{"compound": "Co", "space_group": "P63/mmc, No. 194", "system": "interstitial C diffusion, FM, rate-limiting transition state for diffusion in the (001) plane, 6-fold Co coordination of C", "method": "RPBE", "closest C-Co contact [Å]": 1.73, "shortest distance from C to any Co site of the undistorted host lattice [Å]": 1.25, "carbon hopping distance [Å]": 2.52}